According to r²SCAN+rVV10, BaHf₆N₈ (P2/m) has an E_form of -1.86 eV/atom.
According to r²SCAN+rVV10, PdCd₄ (I4/m) has an E_form of -0.21 eV/atom.
According to r2SCAN meta-GGA, AgIrO₃ (Pmma) has an E_form of -0.60 eV/atom.
According to r2SCAN meta-GGA, Zr₂N₂Po (I4/mmm) has an E_form of -1.49 eV/atom.
At the r2SCAN meta-GGA level, BaGe2 (Pnma) shows an E_form of -0.63 eV/atom.
At the r2SCAN meta-GGA level, W₃IrC₂ (P6̄m2) shows an E_form of -0.17 eV/atom.
At the DFT (PBEsol) level, Ta11Ru6Hg2 (P4/nmm) shows an E_form of -0.23 eV/atom.
According to r²SCAN+D4, LaSiC₆ (P2/m) has an E_form of -0.21 eV/atom.